Simulation summary

[SevenNet-0 (machine-learned potential)] CuCr₂SnO₆ (R3): volume = 11.1 Å³ per atom